Computed values

NbCoNiAl in P42/mmc, No. 131
functional: r²SCAN
remark: doubtful
net magnetic moment: 0.4 μB per atom

CaMnCl6 in R-3, No. 148
functional: r²SCAN
net magnetic moment: 0.4 μB per atom

rhodochrosite (MnCO3) in R-3c, +2% uniaxial strain along [0001], other dimensions held
functional: r²SCAN
net magnetic moment: 0.0 μB per atom

Ag2MoBr6 in R-3
functional: SCAN+rVV10
net magnetic moment: 0.2 μB per atom

AlB2-type PuB2 in P6/mmm
functional: v2-sregTM
remark: not the ground state
net magnetic moment: 1.3 μB per atom

FeTiO3 in Pnma, on the lattice of CdTiO3
functional: r²SCAN
net magnetic moment: 0.8 μB per atom

AuNdO2 in R-3m
functional: HSE
net magnetic moment: 0.8 μB per atom

KReBr6 in R-3, No. 148, -3% biaxial strain in the (0001) plane, other dimensions held
functional: r²SCAN
net magnetic moment: 0.2 μB per atom

FePd8 in I4/mmm, spins alternating (110) planes
functional: r²SCAN
net magnetic moment: 0.0 μB per atom

IrCo5Ag2 in Amm2, No. 38, +0.5% uniaxial strain along [001]
functional: HSE
remark: doubtful: the run may have ended in a false, metastable or unconverged electronic or spin state
net magnetic moment: 1.4 μB per atom

Ca6AlFeO2 in Fm-3m, No. 225
functional: LDA
remark: doubtful
net magnetic moment: 0.2 μB per atom

CoCu6 in C2/m, No. 12
functional: HSE
net magnetic moment: 0.3 μB per atom